Formula	Space group	Functional	γ_surf [J/m2]
Hf₃CuSi₃(3 1 2) slab	#12	DFT-r2SCAN	2.04
MnCo₂Al₄(0 0 1) slab	#123	DFT-r2SCAN	2.19